compound, symmetry, theory, remark, elastic stiffness c11 [GPa], elastic stiffness c12 [GPa], elastic stiffness c13 [GPa], elastic stiffness c33 [GPa], elastic stiffness c44 [GPa]
tetragonal SrCuTeF, "P4/nmm, No. 129", PBEsol, doubtful: the cell is unstable against strain in DFT, 116.7, 28.97, 44.86, 65.57, -188.6